- CuPt-ordered Ga0.5Al0.5As (11-20) [R3m], 16.0 Å slab: DFT-r2SCAN valence band maximum below the vacuum level 5.4 eV
- TeSeO6 [C2], sheet, 2 layers: r2SCAN+D4 valence band maximum below the vacuum level 9.6 eV